second intermediate in the aqueous cleavage of the Si-N bond of SiF3-NHSi(OH)3 (a cluster model of silicon nitride) by water, 3 further explicit waters, in pure water, associative path; at this point: adduct | ωB97M-V/SMD//B3LYP-D4 | bond order (Wiberg) of the Si–N linkage to the departing fragment: 0.75 | q_IAO(central Si): 1.97 e | IAO charge q(N) of the leaving atom: -1.22 e | Si–O Wiberg index for the newly created bond: 0.64
gaseous Ga(acac)2, name: bis(acetylacetonato)gallium | G0W0@ωB97X-D3(BJ)//ωB97X-D3(BJ) (remark: not checked against measurements) | binding energy of occupied level 43 counted down from the HOMO, degenerate levels counted once: 25.9 eV | binding energy of occupied level 44 counted down from the HOMO, degenerate levels counted once: 26.1 eV | binding energy of occupied level 45 counted down from the HOMO, degenerate levels counted once: 26.2 eV | binding energy of occupied level 46 counted down from the HOMO, degenerate levels counted once: 30.1 eV | binding energy of occupied level 47 counted down from the HOMO, degenerate levels counted once: 30.4 eV | binding energy of occupied level 48 counted down from the HOMO, degenerate levels counted once: 32.8 eV
tetragonal (P42/nmc) ZrO2 with Eu on 12.5% of the cation sites and compensating vacancies on 3.12% of the O sites, stress-free, one quasi-random Zr28Eu4O62 cell | r²SCAN+rVV10 | Bader charge of Eu (average): 2.23 e | Bader charge of Zr (average): 2.69 e | Bader charge of O (average): -1.36 e
diffusion of the pair of substitutional Sb and a vacancy on Si sites along the (011) twin boundary in C54 TiSi2, cell setting with a < b < c | DFT (PBEsol) (remark: not checked against measurements) | Em along [100]: 1.89 eV | Em along [01-1]: 1.76 eV | lowest activation energy for migration along the boundary minus that in the bulk: 0.75 eV | migration barrier in the easiest direction minus the bulk's, plus the segregation energy: -0.31 eV
monoclinic Ga2O3, complex of a Mg-on-Ga substitution and a Ca-on-Ga substitution, ground-state structure at each charge state q | r2SCAN meta-GGA (remark: the pair may not be bound; not checked against measurements) | relaxation volume at charge -2, Fermi level at the top of the valence band: 16.6 Å³ | relaxation volume (charge state -2, electron reservoir at the CBM): 2.1 Å³ | biaxial strain coefficient of the formation energy ((001) plane, tensile strain positive) in charge state -2, Fermi energy at the valence-band maximum: -300 meV/% | formation energy strain slope, uniaxial tension ∥ [100], q = -2, EF − E_VBM = 0: -71 meV/%
α-Al2O3, complex of an interstitial H atom and a Ga-on-Al substitution, spin state with total moment 1 μB for defect charge -2 and 0 μB for defect charge -3, metastable form of the defect at charge -2 | HISS (remark: it has rearranged away from the named sites; the pair isn't bound at some charges) | configuration-coordinate difference ΔQ between the q = -2 and q = -3 equilibrium geometries: 2.10 amu^½ Å | largest single-atom relaxation between charge states -2 and -3: 0.27 Å
Hf/Pt(100), single adatom at a close-packed step | RPBE (remark: the same calculation in r2SCAN+rVV10 missed its lab check on metal adatoms; the adatom is metastable, as it's lower once it enters or rearranges the surface) | adsorption energy at the step foot, relative to the free atom (negative = bound): -8.822 eV
P substituting for Al at the coincidence interface of Al3Sc(111) with Ti-terminated TiN(111), substituting for Al 3.6 Å from the interface plane, one solute atom per 0.87 nm², matched at 1:4 surface cells, rotated by 0°, TiN strained by -3.4% and -3.4% | r2SCAN meta-GGA (remark: not checked against measurements; an idealized interface, with no sites tried inside the TiN) | solute binding energy relative to a substitutional site in bulk Al3Sc, negative if bound: -0.23 eV
Al2O3 on Ga-terminated GaSb(001), O atom (bonded to 3 Al at 1.71 to 1.86 Å; 6.0 Å into the amorphous Al2O3 from the interface) in a stack | r²SCAN ΔSCF on HSE06 geometries (remark: atoms' shifts narrowly missed their lab check; one small model of the interface) | O 1s chemical shift from the average binding energy in the bulk-like region of the amorphous Al2O3: -0.29 eV
Lu2Au2In [P4/mbm] | HSE06 hybrid DFT (remark: not checked against measurements; the lattice has imaginary phonons at 295 K in one or more functionals) | ρ₀λ product along a (constant mean free path approximation): 28.3 ×10⁻¹⁶ Ω m² | product of bulk resistivity and electron mean free path for current along c, with constant mean free path: 8.85 ×10⁻¹⁶ Ω m² | (ρ₀λ)_avg, average over transport directions, constant mean free path: 16.3 ×10⁻¹⁶ Ω m²
amorphous oxide with a metal composition of In:Ga:Zn = 1:4:1, O atom (bonded to 2 In and 1 Ga; 2.82 Å from the defect) at an O vacancy holding one H (charge -1; as H on metal; the missing O was bonded to 3 Ga; nearest metals Ga at 1.7 Å, Ga at 1.7 Å, Ga at 1.7 Å, Ga at 3.5 Å and Ga at 3.7 Å) | HSE06 on r²SCAN geometries (remark: such values missed their lab check; a learned potential made the glass; metals trap two of the electrons, and in HSE06 such forms are almost never as stable as charge +1) | ¹⁷O NMR quadrupolar coupling parameter C_Q: 5.30 MHz
(101)-oriented alpha-cristobalite SiO2 with 4.9 Q3 Si-OH surface sites per nm², band of the Mo-C stretch of CH2 bonded to C and Mo (one mode per cell) at the reacting site after the step O-MoCl4* + BEt3 → O-MoEtCl3* + BEt2Cl (earlier: MoCl5 binds at O-H and loses Cl as HCl), lateral cell size 1.6 nm² | DFT (PBEsol) (remark: not checked against measurements; the product may have lower forms) | absolute IR intensity A per cell (E-field perpendicular to the surface): 8.3 km/mol